Computed values

formula & system & method & remark & result \\
\hline
germanium dangling bond back-bonded to three germanium atoms near the interface of GeO$_{2}$ with Ge(111) & 1.0 Å into the Ge from interface 1, total charge 0, reaction: Ge• + H2 → Ge-H + H & r²SCAN & one path at one site in one model; the released atom ends up bonded, not free; may include a change elsewhere in the stack; the reactants have a lower arrangement; not checked against measurements & energy of the initial state with respect to the neutral dangling bond plus free H$_{2}$ 0.42 eV \\
a Si dangling bond (backed by two C and one O) near the interface of SiO2 on 3C-SiC(001) & 0.8 Å into the 3C-SiC from interface 2, total charge 0, reaction: Si• + H2 → Si-H + H & r2SCAN+rVV10 & one path at one site in one model; the same calculation in HSE06 missed its lab check & energy of the initial state with respect to the neutral dangling bond plus free H$_{2}$ -0.13 eV; saddle-point energy relative to the neutral dangling bond and H$_{2}$ at infinite separation 1.14 eV; energy of the final state with respect to the neutral dangling bond plus free H$_{2}$ 1.09 eV; asymptotic reaction energy (separated reactants to separated products) 1.25 eV \\